DFT (PBE) predicts that trigonal HfNb₂CN₂ [P-3m1, No. 164] has a DOS within ~0.4 eV of EF of 0.358 states/eV per atom.